First-principles data

ScRh5 (P6/mmm) was studied in MACE-MPA-0 (machine-learned potential) (remark: without LO-TO splitting), where its highest-frequency Γ mode without LO–TO splitting equals 257 cm^-1.
Within PBE, 6H-silicon carbide (started as P63mc) (remark: doubtful: it includes the strain energy of another functional's geometry) is found to have an E − E(P3m1) of -0.29 meV per atom.
pyrochlore Co2Sb2O7 was studied in PBE+U, where its average volume per atom equals 11.9 Å³/atom.
Within PBE, Si3C (R3m) (on the lattice of Ge3C) is found to have a DOS at EF of 0.103 states/eV per atom.
ordered NiGe0.5Si0.5 (P21/m) was studied in PBEsol, where its average volume per atom equals 12.5 Å³/atom.
TaZrCN (P3m1) (-1.2% uniaxial strain along [1-100]) was studied in PBE, where its near-Fermi-level density of states (DOS, window half-width ≈ 0.2 eV) equals 0.725 states/eV per atom, its average vF equals 2.949 10⁵ m/s, its strain energy equals 2.092 meV per atom and its σ_uniaxial (tensile > 0) equals -4.849 GPa.
bismuth (P4/nmm) was studied in SCAN (remark: doubtful), where its near-Fermi-level density of states (DOS, window half-width ≈ 0.2 eV) equals 0.549 states/eV per atom and its average vF equals 14.00 10⁵ m/s.
Within PBE0@PBE, HfSi3O8 (Immm) is found to have a computed energy gap of 6.37 eV.